CaBi2SiO6 (R3) was studied in GGA-PBEsol, where its volume equals 12.6 Å³/atom.
Co$_4$Ag$_3$ (R$\bar{3}$m) (+1.5% uniaxial strain along [11-20]) was studied in GGA-PBEsol, where its volume equals 13.3 Å³/atom.
Within EAM (force field), Ti$_3$Mo$_2$Al (P4/mmm) (remark: doubtful: it relaxed to a cell whose proportions differ from the given one's by over 8%) is found to have a shear modulus (Hill average) of 53.56 GPa, a Young's modulus (Hill average) of 141.2 GPa, an elastic constant C11 of 196.3 GPa, an elastic constant C12 of 104.5 GPa, an elastic constant C13 of 110.1 GPa and an elastic constant C33 of 140.3 GPa.
Pd2Pt2Si (Cmmm) was studied in PET-OMat-S (machine-learned potential), where its volume equals 15.7 Å³/atom.
ordered Ge$_{0.5}$Sn$_{0.5}$S$_{0.25}$Te$_{0.75}$ (P4mm) was studied in LAK (remark: doubtful), where its extinction coefficient at 589 nm equals 3.660.
BaOsF$_6$ (R$\bar{3}$) was studied in WC, where its largest spin moment on one atom equals 1.445 μB.
Co$_7$Ni$_5$ (Pmm2) (+2% uniaxial strain along [001]) was studied in HISS, where its net moment equals 1.60 μB/atom.
WRhNi$_2$ (I4/mmm) (-1.5% biaxial strain in the (100) plane, other dimensions held) was studied in r²SCAN, where its computed band gap equals 0.00 eV.
ordered ZrSe$_{0.5}$S$_{0.5}$ (Aem2) was studied in r²SCAN, where its density of states within about 0.4 eV of the Fermi level equals 0.565 states/eV per atom.
Nb$_4$MoGa (P4/mcc) was studied in GGA-PBEsol, where its volume equals 17.3 Å³/atom.
SrBi$_2$S$_4$ (Cmcm) was studied in DFT-LDA (remark: doubtful: it includes the strain energy of another functional's geometry), where its energy of formation equals -0.98 eV/atom.
Within r2SCAN+rVV10, FeCoAl$_2$ (P4/mmm) (P4/mmm order with 33% unlike pairs) (remark: doubtful) is found to have a density of states within about 0.4 eV of the Fermi level of 0.584 states/eV per atom, a spin polarisation near the Fermi level of -58.93 %, a largest spin moment on one atom of 1.366 μB and an orbital moment of the most magnetic element of 0.035 μB.
Zn$_5$Ir$_6$Al (Immm) (-1% uniaxial strain along [100]) was studied in GGA-PBEsol, where its density of states within about 0.4 eV of the Fermi level equals 0.724 states/eV per atom, its energy relative to the unstrained cell equals 1.143 meV/atom and its uniaxial stress, positive in tension equals -2.719 GPa.
ordered W$_{1.5}$Mo$_{0.5}$CuAl$_5$ (P4/mmm) was studied in EAM (force field), where its volume equals 16.1 Å³/atom.
Within GGA-PBEsol, Zr2N2Te (Immm) (remark: doubtful: the gap is so narrow that the bands may be inverted) is found to have a mean electron mass of 0.30 m_e.
Within r²SCAN, SnSiC4As8 (P-43m) is found to have an energy of formation of 1.64 eV/atom.
Ti$_2$Ag$_3$ (I4/mmm) (at 5 GPa) was studied in HSEsol, where its density of states within about 0.2 eV of the Fermi level equals 0.421 states/eV per atom, its spin polarisation near the Fermi level equals -3.90 % and its largest spin moment on one atom equals 0.908 μB.
Ti$_4$CrMoPt$_2$ (P4/mmm) was studied in MS-B86bl (remark: doubtful: the cells may be in different spin or electronic states, so their differences needn't come from the stated change), where its volume equals 15.1 Å³/atom.
BaYAg$_4$ (F$\bar{4}$3m) (on the lattice of BaYPt4) was studied in r²SCAN, where its mean distance to the nearest neighbour equals 2.910 Å and its mean distance from the Ag site to its 6 nearest neighbours equals 2.764 Å.
Al$_2$Te$_5$ (C2/m) (on the lattice of Tl2Te5) was studied in r²SCAN, where its density of states within about 0.2 eV of the Fermi level equals 0.319 states/eV per atom.
Within MS-PBEl, V$_2$CO (P6$_3$/mmc) is found to have a computed band gap of 0.00 eV.
In experiments on W2C (orthorhombic, Pbcn), the band gap is 0 eV (metallic, no gap). W$_2$C (P$\bar{3}$1m) was studied in HSE, where its computed band gap equals 0.00 eV.
CaAuGa3 (I4mm) was studied in r²SCAN, where its elastic constant C33 equals 121.3 GPa, its elastic constant C44 equals 28.20 GPa, its Poisson's ratio (Hill average) equals 0.331, its longitudinal speed of sound in a polycrystal equals 3.818 km/s, its transverse speed of sound in a polycrystal equals 1.921 km/s and its elastic Debye temperature equals 236.8 K.
Ba$_3$GeO$_5$ (P$\bar{4}$3m) was studied in MACE-MPA-0 (machine-learned potential), where its longitudinal speed of sound in a polycrystal equals 4.394 km/s, its transverse speed of sound in a polycrystal equals 2.175 km/s and its elastic Debye temperature equals 267.7 K.
Within GGA-PBEsol, Ge2Si11C (Imm2) is found to have a density of states within about 0.4 eV of the Fermi level of 0.077 states/eV per atom.
Within DFT-LDA, Mg$_5$Ni$_3$O$_8$ (R$\bar{3}$m) (spins 120° order) is found to have a largest spin moment on one atom of 1.514 μB and an energy relative to the parallel start of 27.75 meV per Ni atom.
Within r2SCAN+rVV10, Al$_3$B$_3$N$_4$P$_2$ (P3m1) is found to have an energy of formation of -0.70 eV/atom.
Within rSCAN, Li$_2$AgF$_3$ (P$\bar{3}$m1) (remark: doubtful) is found to have a hole mass (harmonic mean over directions) of 3.263 m_e.
Ru$_6$Cu$_2$IrCo$_6$ (Cm) (+0.8% uniaxial strain along [001]) was studied in GGA-PBEsol (remark: not the ground state), where its volume equals 12.1 Å³/atom.
Cd$_2$Sn$_2$SiO$_8$ (C2/m) (at 7.5 GPa) was studied in MACE-MPA-0 (machine-learned potential), where its volume equals 12.4 Å³/atom.
VO (P6$_3$mc) was studied in WC, where its density of states within about 0.4 eV of the Fermi level equals 1.042 states/eV per atom.
Within r²SCAN, Mg$_2$Au$_2$Ga (Immm) (+3% biaxial strain in the (010) plane) is found to have a longest distance from Mg to its first shell of neighbours of 3.640 Å and a strain normal to the (010) plane of -2.192 %.